Calculated properties

| formula | case | theory | remark | initial-state Ga 1s core-level binding energy shift relative to the Ga average in the defect-free film [eV] | initial-state Ga 1s core-level binding energy shift relative to the same atom in the defect-free structure [eV] |
|---|---|---|---|---|---|
| a-InGaZnO₄ obtained at a quenching rate of 270 K ps⁻¹ | Ga atom (bonded to 4 O; 2.54 Å from the defect) at interstitial H (charge -1; as H on metal; nearest metals Zn at 1.7 Å, In at 1.8 Å, Ga at 2.5 Å, Zn at 3.3 Å and Zn at 3.3 Å) | r²SCAN | not checked against measurements; a learned potential made the glass; usually not the lowest form at this charge; without the cell's charged background, about 0.2 eV higher per unit of positive charge; with the core hole its sign may differ | -0.16 | 0.04 |
| am-Ga₂O₃ | Ga atom (with a share of the trapped electrons; neighbours O at 1.96, 1.98, 2.01 and 2.16 Å; nearest metal Ga at 2.49 Å; 2.76 Å from the defect) at interstitial H (charge -1; as a hydroxyl; nearest metals Ga at 2.6 Å, Ga at 2.6 Å, Ga at 2.8 Å, Ga at 2.8 Å and Ga at 2.9 Å) | r²SCAN | not checked against measurements; a learned potential made the glass; metals trap two of the electrons, and in HSE06 such forms are almost never as stable as charge +1; without the cell's charged background, about 0.2 eV higher per unit of positive charge; with the core hole its sign may differ | 0.05 | -0.22 |